Computed values

Within r²SCAN-D4//PBE0-D3(BJ), the gas-phase reaction CH2CCO → CH2C + CO (remark: not checked against measurements) is found to have a molar enthalpy of reaction at 298 K of 234.6 kJ/mol.

The O–S complex (Oᵢ–S_Si) in elemental silicon-I (charge +1, spin 1/2, about C1 symmetry, nucleus: Si with 4 Si at 2.35 to 2.36 Å, 3.66 Å from the atom with the most spin) was studied in r²SCAN on HSE06 geometries, where its site spin magnetisation (Voronoi-cell integration) equals 0.026 electrons.

A Zn atom (bonded to 4 O; 3.96 Å from the defect) at an O vacancy holding one H (charge -1; as H on metal; the missing O was bonded to 2 In and 2 Zn; nearest metals In at 1.3 Å, In at 1.7 Å, In at 2.8 Å, Zn at 3.8 Å and Ga at 3.8 Å) in amorphous indium gallium zinc oxide with an atomic ratio of In:Ga:Zn = 3:1:2 was studied in r2SCAN (remark: such values missed their lab check; a learned potential made the glass; metals trap two of the electrons, and in HSE06 such forms are almost never as stable as charge +1), where its electric quadrupole interaction constant C_Q(⁶⁷Zn) equals 30.3 MHz and its EFG asymmetry parameter η equals 0.86.

Within rev-vdW-DF2, B₂H₆ on unpassivated RuAl(110) (molecular adsorption, coverage 1.00 nm⁻²) (remark: at best metastable, as a reacted form is lower in r2SCAN+rVV10) is found to have a shortest B_ads–Ru_surf bond distance of 2.23 Å.

A C atom (bonded to 3 F, and to Si of the surface) of intact adsorbed CF3 on bare CoSi2(111), ending in a Si-Co-Si trilayer (coverage 0.91 per nm²) was studied in r²SCAN ΔSCF on r²SCAN+rVV10 geometries (remark: its lab check passed, but had no case like this; at best metastable, as a reacted form is lower), where its C 1s BE (vs. EF, one-point calibration to experiment) equals 289.74 eV.

An inhibitor layer of methoxytrimethylsilane (bound by SiMe3(OMe) → SiC4H11O* + ½ H2) on clean Cu(111) surface (grafting density 0.7 molecules/nm², 1.48 nm² simulation cell) was studied in r²SCAN+rVV10 (remark: this layer may not form), where its work function equals 4.10 eV.

Within PBEsol, cobalt metal [P6₃/mmc] (uniaxial tension along [21̄1̄0] superimposed on a constant hydrostatic tensile stress of 2 GPa, other stress components relaxed, stress and strain relative to the hydrostatic state) is found to have a separation of the neighboring cobalt atoms pulled apart most under tensile loading to 0% strain of 2.464 Å, a separation of the neighboring cobalt atoms pulled apart most under tensile loading to 1% strain of 2.489 Å, a separation of the neighboring cobalt atoms pulled apart most under tensile loading to 2.5% strain of 2.526 Å, a separation of the neighboring cobalt atoms pulled apart most under tensile loading to 5% strain of 2.587 Å, a separation of the neighboring cobalt atoms pulled apart most under tensile loading to 6.2% strain of 2.618 Å and a separation of the neighboring cobalt atoms pulled apart most under tensile loading to 7.5% strain of 2.649 Å.

a slab model of the monoclinic ZrO₂ (111) surface (P21/c, free-standing, 5 cation layers) (with 4 NH in place of 4 O per face in a 49 Å² surface unit cell) was studied in r²SCAN+rVV10 (remark: not checked against measurements), where its average bond length d_avg of surface N coordinated to 4 metal atoms equals 2.17 Å, its average Bader charge of surface N_4c equals -1.65 e, its average bond length d_avg between surface NH and its 3 coordinating cations equals 2.28 Å, its mean Bader charge qB of surface NH species shared by 3 metal centres equals -1.27 e, its average bond length d_avg between surface NH₂ and its 2 coordinating cations equals 2.31 Å and its mean Bader charge qB of surface NH₂ species shared by 2 metal centres equals -0.66 e.

The reaction BuSH → SBu* + H* (by S-H scission, opening one of the surface's Si-O bonds; BuSH = butanethiol) on α-cristobalite SiO₂(101) at a coverage of 4.9 Cl nm⁻² (surface cell area 1.63 nm², p = 10 Pa) was studied in transition-state theory on r²SCAN+rVV10 (remark: this method missed its lab check on sticking probabilities; a lower path may exist; with estimated vibrations), where its log10 of the pre-exponential factor for the reaction from the adsorbed state in s⁻¹ at 250 °C equals 11.5 and its log10[k(250 °C)/s⁻¹] for the adsorbed precursor state reacting equals -8.4.

Within ωB97X-D3(BJ), gaseous ZrCp2⁺ (doublet, cation of: bis(cyclopentadienyl)zirconium) is found to have a stockholder (Hirshfeld) charge on Zr of 0.66 e, a Hirshfeld partial charge on each cyclopentadienyl group of 0.17 e, a Hirshfeld atomic spin population of zirconium of 0.80 and a Hirshfeld spin population on each cyclopentadienyl ligand of 0.10.

Within PBEsol + Boltzmann transport with a constant mean free path, LuRh₄B₄ [P4₂/nmc] (r2SCAN-relaxed structure) (remark: the same calculation in r2SCAN missed its lab check) is found to have an apparent carrier conc. n_Hall at 295 K (from magnitude of avg. RH) of 5.47 ×10²² cm⁻³ and a ratio of Hall mobility to mean free path (in nm) at 295 K of 0.843 cm²/Vs.

W on Cu's site in CuAl2 [I4/mcm] (rich limits set by the pure elements or spontaneous vacancies, ignoring other compounds) was studied in r2SCAN (remark: not checked against measurements), where its W impurity formation energy in the Cu-rich limit, referenced to bulk W equals 1.90 eV and its W impurity formation energy in the Al-rich limit, referenced to bulk W equals 1.42 eV.